Calculated properties

At the PBE level, NiZn (P-6m2) (remark: doubtful: it includes the strain energy of another functional's geometry) shows an energy of formation of -0.11 eV/atom. At the PBE level, CoAl (Imma) shows an energy of formation of -0.27 eV/atom. Measurements on CoAl (B2, Pm-3m) find a formation enthalpy of -108.4 kJ/mol. At the PET-MAD-S 1.6+D3(BJ) (machine-learned potential) level, AlGa2P3 (P3m1) shows an energy of formation of -0.59 eV/atom. At the PBEsol level, Ru3Sr2BaO9 (P4/mmm) shows an energy of formation of -1.89 eV/atom. At the r2SCAN level, hexagonal Laves phase Fe2Sc (in the ferromagnetic phase) (remark: doubtful: it includes the strain energy of another functional's geometry) shows an energy of formation of -0.11 eV/atom. According to r²SCAN+D3(BJ), PbInSr (Pnma) (remark: doubtful: it includes the strain energy of another functional's geometry) has an energy of formation of -0.54 eV/atom. According to PBE, rock-salt AgCl has an energy of formation of -0.44 eV/atom. When it is measured, the formation enthalpy is -127 kJ/mol (298.15 K). At the r2SCAN level, Cd7S5Se2 (R3m) (remark: doubtful: it includes the strain energy of another functional's geometry) shows an energy of formation of -0.77 eV/atom.